{"formula": "Ge(111), with one Cl on each top Ge atom, after adsorbing 3.2 Cl per nm²", "case": "1.25 nm² cell", "xc": "HSE06//r²SCAN+rVV10", "remark": "a rebuilt layer, which a real surface needn't reach; r2SCAN+rVV10 missed its lab check on level shifts", "vacuum potential energy step change from the unmodified surface, relative to the deep-slab potential [eV]": 0.28}
{"formula": "amorphous ternary oxide containing indium and zinc in a mole ratio of 1 to 5", "case": "Zn atom (bonded to 4 O; 2.54 Å from the defect) at an O vacancy with one H 2.2 Å away (charge -1; as H on metal; the missing O was bonded to 4 Zn; the metals nearest to the vacant site are Zn at 1.6 Å, Zn at 1.6 Å, Zn at 1.9 Å, Zn at 2.3 Å and Zn at 3.4 Å)", "xc": "HSE06 on r²SCAN geometries", "remark": "such values missed their lab check; a learned potential made the glass; it may ionize in a larger cell; metals trap two of the electrons, and in HSE06 such forms are almost never as stable as charge +1", "⁶⁷Zn NMR quadrupolar coupling parameter C_Q [MHz]": 24.4}